DFT results

- CaMgLa$_2$ [P4/mmm, No. 123]: DFT-LDA density of states N(E) averaged over approximately E$_F$ ± 0.2 eV 1.161 states/eV per atom, average Fermi velocity 2.450 10⁵ m/s
- RuCoCu$_2$Al$_5$ [Imm2, No. 44], (010) facet, 18.5-Å-thick slab: DFT (PBEsol) density of states N(E) averaged over approximately E$_F$ ± 0.2 eV 0.621 states/eV per atom, spin polarization near E$_F$ -8.32 %, maximum site-projected spin moment 0.993 Bohr magnetons
- Zr$_3$Ti$_3$SiAs$_2$ [P-62m, No. 189], (10-10) facet, 6.0-Å-thick slab: HSE06 hybrid DFT density of states N(E) averaged over approximately E$_F$ ± 0.2 eV 0.708 states/eV per atom
- Zr$_2$Ti$_2$C$_3$ [C2/m, No. 12]: HSEsol density of states N(E) averaged over approximately E$_F$ ± 0.2 eV 0.304 states/eV per atom
- RuCoNi [Pmm2, No. 25], (010) facet, 12.5-Å-thick slab: r2SCAN meta-GGA density of states N(E) averaged over approximately E$_F$ ± 0.2 eV 1.124 states/eV per atom, spin polarization near E$_F$ -28.63 %, maximum site-projected spin moment 2.008 Bohr magnetons
- LaSc$_2$Ga$_4$ [Immm, No. 71], (001) facet, 8.8-Å-thick slab: vdW-DF-C09 density of states N(E) averaged over approximately E$_F$ ± 0.2 eV 0.542 states/eV per atom
- InGeTe$_3$ [P2$_1$/m, No. 11], (010) facet, 4.2-Å-thick slab: HSE06 hybrid DFT density of states N(E) averaged over approximately E$_F$ ± 0.2 eV 0.186 states/eV per atom
- YFe$_2$Ge$_2$ [I4/mmm, No. 139], (100) facet, 7.9-Å-thick slab: HISS density of states N(E) averaged over approximately E$_F$ ± 0.2 eV 0.253 states/eV per atom, spin polarization near E$_F$ 23.67 %, maximum site-projected spin moment 2.829 Bohr magnetons
- MgRhIn$_2$ [Cmcm, No. 63], (001) facet, 8.4-Å-thick slab: HSEsol density of states N(E) averaged over approximately E$_F$ ± 0.2 eV 0.366 states/eV per atom
- Ta$_2$Mo [P-3m1, No. 164], (10-10) facet, 11.9-Å-thick slab: r²SCAN+SOC density of states N(E) averaged over approximately E$_F$ ± 0.2 eV 0.905 states/eV per atom
- SmTiGe [I4/mmm, No. 139], (100) facet, 6.0-Å-thick slab: DFT (PBEsol) density of states N(E) averaged over approximately E$_F$ ± 0.2 eV 3.735 states/eV per atom, spin polarization near E$_F$ 76.57 %, maximum site-projected spin moment 5.827 Bohr magnetons
- ScW [P4/nmm, No. 129], (100) facet, 11.2-Å-thick slab: r2SCAN meta-GGA density of states N(E) averaged over approximately E$_F$ ± 0.2 eV 1.107 states/eV per atom